{"compound": "Co(0001) with adsorbed CH₃C(N)NH₂", "method": "rev-vdW-DF2", "shortest bond from adsorbate N to surface Co [Å]": 1.90, "C-H bond length within the adsorbate [Å]": 1.10, "C-C bond length within the adsorbate [Å]": 1.50, "longest C-N bond length within the adsorbate [Å]": 1.35, "longest N-H bond length within the adsorbate [Å]": 1.02}